Simulation summary

* MgZnO2 [P4/nmm]: DFT-LDA (remark: doubtful: it includes the strain energy of another functional's geometry) formation energy -2.20 eV/atom
* (101)-oriented SrRh2As2 surface [I4/mmm], slab thickness = 15.2 Å: HISS (remark: doubtful: it includes the strain energy of another functional's geometry) surface energy 0.76 J/m2